Computed values

Task: estimate the the study of adsorption in HSE06+D4 (starting from r2SCAN's structures) result for the (111) face of Ni2AlSi3 (Pn-3m, cubic).
Answer: HSE06+D4 adsorption energy of hydrogen -0.35 eV

Task: estimate the r2SCAN+rVV10 result for CuHgZnAlTe4 (I-4, tetragonal).
Answer: calculated direct gap Eg^dir 0.97 eV